DFT results

crystal & symmetry & system & functional & remark & result \\
\hline
Al2AsBN2 & P3m1 & - & vdW-DF2 & - & calculated Eg 0.55 eV \\
GePtSr & P2_13 & - & r2SCAN meta-GGA & - & R at 589 nm 48.77 %; refractive index at 589 nm 2.821; imaginary part of the refractive index at 589 nm 2.725; refractive index at 193 nm 1.464; imaginary part of the refractive index at 193 nm 1.477 \\
Pt3O8 & R-3 & +1% biaxial strain in the (0001) plane & TM & - & calculated Eg 0.00 eV \\
CoCuRhTa & F-43m & - & r²SCAN-L & - & formation energy -0.22 eV atom⁻¹ \\
Co4NiRu3 & Pm & - & SOGGA & - & net magnetic moment μ 0.51 Bohr magnetons per atom \\
FeRuPd2 & P3m1 & - & SevenNet-l3i5 (machine-learned potential) & - & elastic stiffness coefficient c44 26.38 GPa; ν_VRH 0.417; longitudinal acoustic velocity (polycrystalline average) 4.462 km/s; isotropic aggregate VS 1.682 km/s; Debye temperature ΘD from the average sound velocity 231.3 K \\
CO2 & Pbcn & at 1 GPa & HSE06+D3 & doubtful & directional harmonic mean hole mass ⟨1/mh*⟩⁻¹ 2.856 m₀ \\
Cl4CsH2Rb & I422 & - & HSE06 hybrid DFT & - & calculated minimum direct band gap 6.604 eV \\
B6CNa & Amm2 & +3% biaxial strain in the (001) plane & DFT (PBEsol) & - & calculated Eg 1.37 eV \\
CoNiSi2 & Pmn2_1 & +3.6% shear strain between [010] and [001] & r2SCAN meta-GGA & - & electronic density of states near the Fermi level (within about 0.4 eV) 0.384 states/eV per atom; energy relative to the unstrained structure 7.309 meV atom⁻¹; shearing stress 5.566 GPa \\
Cu4Pt3 & R3m & -1.5% biaxial strain in the (10-10) plane & DFT (PBEsol) & - & electronic density of states near the Fermi level (within about 0.2 eV) 0.506 states/eV per atom; energy relative to the unstrained structure 7.265 meV atom⁻¹; ⟨σ∥⟩ (tension positive) -5.824 GPa \\
C8H14O4 & P1 & +0.5% biaxial strain in the (010) plane & rVV10 & doubtful & directional harmonic mean hole mass ⟨1/mh*⟩⁻¹ 4.809 m₀ \\